[HSE06 on r²SCAN+rVV10 geometries] tetragonal (P42/nmc) Hf0.5Zr0.5O2 with Ca on 6.25% of the cation sites and compensating vacancies on 3.12% of the O sites, clamped to the polar phase's (001) plane at +2% biaxial strain, in its own lowest orientation, one quasi-random Hf15Zr15Ca2O62 cell (remark: the same calculation in r2SCAN+rVV10 missed its lab check; the tetragonal cell is distorted, and is tetragonal only on average): energy relative to the polar orthorhombic Pca2_1 film = -2.2 meV per formula unit
[HSE06 on r²SCAN+rVV10 geometries] P42/nmc tetragonal Hf₀.₅Zr₀.₅O₂, Be on 3.12% of cation sites, compensating O vacancies on 1.56% of O sites, coherent with the (001) plane of the polar phase at +2% biaxial strain, in its own most stable orientation, one SQS supercell (Zr₁₆Hf₁₅BeO₆₃) (remark: the same calculation in r2SCAN+rVV10 missed its lab check; the tetragonal cell is distorted, and is tetragonal only on average): energy relative to the polar orthorhombic Pca2_1 film = 16.4 meV per formula unit
[r²SCAN+rVV10] P21/c monoclinic phase of ZrO₂ with Ga dopants at 12.5% of cation sites and charge-neutralizing O vacancies at 3.12% of sites, coherent with the (001) plane of the polar phase at 0% biaxial strain, in its own most stable orientation, one SQS supercell (Zr₂₈Ga₄O₆₂) (remark: not checked against measurements; the polar phase is strongly distorted): energy relative to the polar orthorhombic Pca2_1 film = -9.2 meV per formula unit
[r2SCAN] polar orthorhombic (Pca21) HfO2 with Gd on 6.25% of the cation sites and compensating vacancies on 1.56% of the O sites, clamped to the polar phase's (111) plane at 0% biaxial strain, in its own lowest orientation, one quasi-random Hf30Gd2O63 cell (remark: not checked against measurements): energy relative to the polar orthorhombic Pca2_1 film = 0.0 meV per formula unit
[r2SCAN] centrosymmetric orthorhombic (Pbcn) HfO₂ with Ba dopants on 6.25% of the metal sites and dopant-compensating vacancies on 3.12% of the O sites, coherent with the (111) plane of the polar phase at +2% biaxial strain, in its own most stable orientation, one SQS supercell (Hf₃₀Ba₂O₆₂) (remark: not checked against measurements): energy relative to the polar orthorhombic Pca2_1 film = 31.0 meV per formula unit
[r²SCAN+rVV10] P42/nmc tetragonal Hf₀.₅Zr₀.₅O₂, Er on 6.25% of cation sites, compensating O vacancies on 1.56% of O sites, coherent with the (111) plane of the polar phase at +2% biaxial strain, in its own most stable orientation, one SQS supercell (Hf₁₅Zr₁₅Er₂O₆₃) (remark: this method missed its lab check; the tetragonal cell is distorted, and is tetragonal only on average): energy relative to the polar orthorhombic Pca2_1 film = 6.5 meV per formula unit
[r2SCAN] La-doped antipolar orthorhombic Pbca HfO₂ with 6.25% La on the cation sites and 1.56% charge-compensating O vacancies on the O sites, coherent with the (111) plane of the polar phase at -3% biaxial strain, in its own most stable orientation, one SQS supercell (Hf₃₀La₂O₆₃) (remark: not checked against measurements): energy relative to the polar orthorhombic Pca2_1 film = 0.2 meV per formula unit
[HSE06 on r²SCAN+rVV10 geometries] Ti-doped t-ZrO₂ (P42/nmc, 12.5% Ti on cation sites), coherent with the (001) plane of the polar phase at 0% biaxial strain, in its own most stable orientation, one SQS supercell (Zr₂₈Ti₄O₆₄) (remark: the same calculation in r2SCAN+rVV10 missed its lab check): energy relative to the polar orthorhombic Pca2_1 film = 3.0 meV per formula unit
[PBEsol] lanthanum and niobium co-doped ZrO₂, antipolar orthorhombic phase (Pbca), at 6.25% and 6.25% of cation sites, respectively, coherent with the (001) plane of the polar phase at +2% biaxial strain, in its own most stable orientation, one SQS supercell (Zr₂₈La₂Nb₂O₆₄) (remark: not checked against measurements): energy relative to the polar orthorhombic Pca2_1 film = -10.3 meV per formula unit
[HSE06 on r²SCAN+rVV10 geometries] P42/nmc tetragonal Hf₀.₅Zr₀.₅O₂, Ba on 6.25% of cation sites, compensating O vacancies on 3.12% of O sites, coherent with the (001) plane of the polar phase at +2% biaxial strain, in its own most stable orientation, one SQS supercell (Hf₁₅Zr₁₅Ba₂O₆₂) (remark: the same calculation in r2SCAN+rVV10 missed its lab check; the tetragonal cell is distorted, and is tetragonal only on average): energy relative to the polar orthorhombic Pca2_1 film = -0.3 meV per formula unit
[HSE06 on r²SCAN+rVV10 geometries] P21/c monoclinic phase of HfO₂ with Mg dopants at 6.25% of cation sites and charge-neutralizing O vacancies at 3.12% of sites, coherent with the (001) plane of the polar phase at -2% biaxial strain, in its own most stable orientation, one SQS supercell (Hf₃₀Mg₂O₆₂) (remark: not checked against measurements): energy relative to the polar orthorhombic Pca2_1 film = -56.5 meV per formula unit
[PBEsol] HfO₂ (polar orthorhombic Pca2₁) doped with Nd on 6.25% of the cation sublattice and charge-balanced by vacancies on 1.56% of O sites, coherent with the (001) plane of the polar phase at 0% biaxial strain, in its own most stable orientation, one SQS supercell (Hf₃₀Nd₂O₆₃) (remark: not checked against measurements): energy relative to the polar orthorhombic Pca2_1 film = 0.0 meV per formula unit